Calculated properties

crystal & symmetry & system & functional & remark & result \\
\hline
ZrTi3O8 & Pm, #6 & - & PBEsol & - & hole mass (harmonic mean over directions) 1.497 m_e \\
VNi2 & I4/mmm, #139 & - & HSE06 & - & density of states within about 0.2 eV of the Fermi level 0.369 states/eV per atom; mean Fermi velocity 4.454 10⁵ m/s; shear modulus (Hill average) 78.56 GPa; Young's modulus (Hill average) 211.9 GPa; elastic constant C11 289.8 GPa; elastic constant C12 247.3 GPa \\
Co2PdFe9 & P4/mmm, #123 & - & SevenNet-l3i5 (machine-learned potential) & - & volume 12.0 Å³/atom \\
PbCd3Se3Te & Pmm2, #25 & - & HSE06 & - & volume 33.2 Å³/atom \\
Sc3GaAl2N6 & Cm, #8 & uniaxial strain ε = -1.6% along [001] & r²SCAN & - & lattice constant a 11.40 Å; lattice constant b 3.381 Å; lattice constant c 7.574 Å; density 3.922 g/cm³; mean distance to the nearest neighbour 1.957 Å; shortest distance from Sc to its first shell of neighbours 2.027 Å \\
Pd2AuTe6 & P-31m & -1.2% biaxial strain in the (0001) plane & r²SCAN & - & volume 25.1 Å³/atom \\
Ba2Y2O4IBr & P4mm, #99 & in the Sr2Y2O4IBr lattice & HSE06 & - & theoretical smallest direct gap 4.008 eV \\
Ir3Mg4 & R-3m, #166 & in the Ir3In4 lattice & r²SCAN & - & density of states within about 0.2 eV of the Fermi level 0.854 states/eV per atom \\
KAlTe2 & Cccm, #66 & - & AM05 & - & hole mass (harmonic mean over directions) 1.061 m_e \\
Mo3Au & Pm-3n, #223 & - & HSE03 & - & bulk modulus 268 GPa \\
IrO3 (iridium trioxide) & R-3c, #167 & -1% (11-20) biaxial strain & r²SCAN & - & strain normal to the (11-20) plane 0.445 % \\
ScMnPb & P4/nmm & - & SevenNet-l3i5 (machine-learned potential) & without LO-TO splitting & highest zone-center phonon frequency 237 cm-1 \\
PbSi5 & Fmm2, #42 & uniaxial strain ε = -3% along [100] & SevenNet-0 (machine-learned potential) & doubtful: it relaxed to a cell whose proportions differ from the given one's by over 8% & volume 25.4 Å³/atom \\
GdSCl & P4/nmm, #129 & - & PBEsol & - & theoretical band gap 0.93 eV \\
TiNbSn2As2 & P4mm & - & PBEsol & - & density of states within about 0.2 eV of the Fermi level 0.331 states/eV per atom \\
BiSbTe3 & - & 2D sheet, ε = +4% along the shortest lattice translation, zero transverse strain & PBEsol & - & mean electron effective mass 0.09 m_e \\
ZrCo2Al & Fm-3m & - & PET-OMat-S (machine-learned potential) & - & volume 13.9 Å³/atom \\
CoCuAs & F-43m, #216 & - & rSCAN & doubtful: it includes the strain energy of another functional's geometry & formation energy 0.14 eV/atom \\
C26H12Se8 & P-1, #2 & - & HSE06+D3(BJ) & - & formation energy 0.23 eV/atom \\
La4SnPTe2 & P2/m, #10 & - & LDA & - & formation energy -1.43 eV/atom \\
α-molybdenum monoboride & - & uniaxial strain ε = +3% along [001] & HSEsol & - & density of states within about 0.2 eV of the Fermi level 0.263 states/eV per atom; energy relative to the unstrained cell 14.20 meV/atom; uniaxial stress, positive in tension 14.85 GPa \\
K2CdSiTe4 & Fmm2, #42 & - & LDA & doubtful: it includes the strain energy of another functional's geometry & energy relative to the I-42m order with 100% unlike pairs 25.84 meV/atom \\
Ti3Hf3C4 & P3m1 & on the lattice of Ti3V3C4 & HSE06 & - & density of states within about 0.2 eV of the Fermi level 0.201 states/eV per atom \\
K2In3 & I4/mmm, #139 & - & HSE06 & - & theoretical smallest direct gap 0.717 eV \\